According to PET-OMat-S (machine-learned potential), the (100) surface plane of TaNi2Al5 in I4/mmm (film thickness 5.9 Å) has a surface energy of 1.75 J/m2.
According to HSE12s, the (100) surface of WMo in P4/nmm (6.7 Å film) (remark: doubtful: it includes the strain energy of another functional's geometry) has a surface energy of 3.69 J/m2.
According to HSE06, the (11-20) surface of CuAl3 in R-3m (5.6 Å film) (remark: doubtful: it includes the strain energy of another functional's geometry) has a surface energy of 1.03 J/m2.
According to r2SCAN, the (001) surface plane of BaIr4Si4 in I4/m (film thickness 6.1 Å) has a surface energy of 1.63 J/m2.
According to PBEsol, the (101) surface plane of La2Ni2O5 in P4_2/m (film thickness 8.3 Å) (remark: doubtful: the cell isn't fully relaxed) has a surface energy of 1.22 J/m2.
At the PBEsol level, the (100) surface plane of Pb2Sn2SeTe3 in C2/m (film thickness 7.3 Å) shows a surface energy of 0.60 J/m2.
According to PBEsol, the (100) surface plane of In3PAs2 in I-4m2 (film thickness 8.5 Å) has a surface energy of 0.59 J/m2.
According to r2SCAN, the (010) surface plane of Co2Pt2NiAl in C2/m (film thickness 7.4 Å) has a surface energy of 2.06 J/m2.
According to HISS, the (010) surface plane of TiWNi2Si2 in P2_1/m (film thickness 3.6 Å) (remark: doubtful: it includes the strain energy of another functional's geometry) has a surface energy of 2.60 J/m2.
At the SG4 level, the (11-20) surface plane of BaCu in R-3m (film thickness 6.6 Å) (remark: doubtful: it includes the strain energy of another functional's geometry) shows a surface energy of 0.57 J/m2.
At the SCAN+rVV10 level, the (110) surface plane of Sr5MgIn4 in P4/mmm (film thickness 8.6 Å) (remark: doubtful: it includes the strain energy of another functional's geometry) shows a surface energy of 0.70 J/m2.
According to HSE06, the (001) surface plane of MgZr in P4/nmm (film thickness 9.5 Å) (remark: doubtful: it includes the strain energy of another functional's geometry) has a surface energy of 0.92 J/m2.
At the r2SCAN level, the (111) surface of YbPb3 in Pm-3m (8.3 Å film) shows a surface energy of 0.52 J/m2.
At the PBEsol level, the (10-10) surface plane of LaCoZn in P-62m (film thickness 12.1 Å) shows a surface energy of 1.22 J/m2.
At the HSE06 level, the (10-10) surface plane of BaRh2Sb in R-3m (film thickness 5.2 Å) (remark: doubtful: it includes the strain energy of another functional's geometry) shows a surface energy of 0.87 J/m2.
According to vdW-DF-cx, the (100) surface plane of In2Ga3As2Sb3 in Imm2 (film thickness 8.6 Å) (remark: doubtful: it includes the strain energy of another functional's geometry) has a surface energy of 0.59 J/m2.
According to rev-vdW-DF2, the (101) surface plane of Sc2FeAl4Ge2 in I4/mmm (film thickness 7.8 Å) has a surface energy of 1.66 J/m2.
According to r²SCAN+SOC, the (0001) surface of IrPd3As8 in R-3 (6.9 Å film) (remark: doubtful: it includes the strain energy of another functional's geometry) has a surface energy of 1.41 J/m2.
According to SevenNet-l3i5 (machine-learned potential), the (100) surface plane of Sr4PbSe5 in I4/m (film thickness 9.8 Å) has a surface energy of 0.43 J/m2.
According to PBEsol, the (100) surface of Ni2ZrGe2 in P4/nmm (3.8 Å film) has a surface energy of 1.59 J/m2.
According to MACE-MPA-0 (machine-learned potential), the (100) surface plane of Pd5Au in C2/m (film thickness 11.3 Å) has a surface energy of 1.26 J/m2.
According to LDA, the (001) surface plane of TiAl12 in Im-3 (film thickness 7.6 Å) (remark: doubtful: it includes the strain energy of another functional's geometry) has a surface energy of 1.14 J/m2.
According to PBEsol, the (010) surface plane of Ti2NiAs in P2_1/m (film thickness 5.4 Å) has a surface energy of 2.13 J/m2.
At the PET-OMat-S (machine-learned potential) level, the (001) surface plane of Au5Ag6Zn in Immm (film thickness 12.0 Å) shows a surface energy of 0.82 J/m2.